First-principles data

crystal	space group	case	method	minimum Rh–Se interatomic distance in charge state -1 [Å]	displacement of Rh from the lattice site in charge state -1 [Å]
ordered Mg0.5Zn0.5Se	P-4m2, No. 115	substitutional Rh impurity at the Zn site (Rh_Zn), ordered phase of the alloy	r²SCAN+rVV10	2.51	0.37